First-principles data

formula	symmetry	theory	ΔHf [eV per atom]	experimental value
Ga3Co8Fe4Ge	No. 166	r2SCAN meta-GGA	-0.25	-
CuYO3	No. 185	r2SCAN meta-GGA	-2.24	-
Zn2Na3SbO6	No. 12	r2SCAN meta-GGA	-1.78	-
PaGaTe	No. 139	r2SCAN+rVV10	-0.70	-
InScY	No. 194	r2SCAN meta-GGA	-0.48	-
C11H9BrO4	No. 4	r2SCAN+rVV10	-0.25	-
LaYCu10	Pmmm	r2SCAN meta-GGA	-0.17	-
RuGe2	No. 12	r2SCAN meta-GGA	-0.23	-
K2CaAs2O7	P21/c	r2SCAN meta-GGA	-2.07	-
NbTaSe4	No. 187	r2SCAN+rVV10	-0.97	-
Eu2RuH6	Fm-3m	r2SCAN meta-GGA	-0.68	-
BaYAuSi3	Fmmm	r2SCAN meta-GGA	-0.65	-
TaLiO3	No. 127	r2SCAN meta-GGA	-2.84	TaLiO3 (hexagonal, R3c): formation enthalpy = -1419.2 kJ/mol, or -2.9418 eV/atom (298 K)
Tm2Si2O7	No. 2	r2SCAN meta-GGA	-3.54	-
In6PoO12	R-3	r2SCAN meta-GGA	-1.61	-
CrInTe2	No. 160	r2SCAN+rVV10	-0.36	-
AmKPO4	No. 62	r2SCAN meta-GGA	-2.74	-
Rb2AsCl5	No. 107	r2SCAN+rVV10	-1.62	-
FeAsP	P2/m	r2SCAN meta-GGA	-0.24	-
HfInMnS3	No. 63	r2SCAN meta-GGA	-1.15	-
DyAsSe	Pnma	r2SCAN meta-GGA	-1.67	-
Hf3Ru3GeAs2	P-62m	r2SCAN meta-GGA	-0.86	-
IrGaLi4O6	No. 5	r2SCAN meta-GGA	-1.82	-
Cu2PdMg6	No. 71	r2SCAN meta-GGA	-0.21	-
CuAg2RbSe2	No. 58	r2SCAN+rVV10	-0.45	-
BaCaSb4	Pm	r2SCAN+rVV10	-0.81	-
HgCu2Cs3Cl9	No. 164	r2SCAN+U+rVV10	-1.39	-
NbSbSe4	No. 12	r2SCAN+rVV10	-0.59	-
Co2Y3La2	No. 12	r2SCAN meta-GGA	0.01	-
PaSr2K3O6	No. 12	r2SCAN meta-GGA	-2.83	-
GaCa5Ge2	No. 140	r2SCAN meta-GGA	-0.62	-
La4RhInGe4	C2/m	r2SCAN meta-GGA	-0.91	-